First-principles data

Compound; Case; Method; Remark; 2D stress along the metal–oxygen chain axis (tensile positive) [N/m]; 2D stress along the halogen-bridged axis (sign convention: tension > 0) [N/m]
an NbOI2-type monolayer of NbOBr2; at +2% strain along the metal-oxygen chain axis with the other axis held, relaxed from a polar start; LDA; not checked against measurements; 2.22; 0.12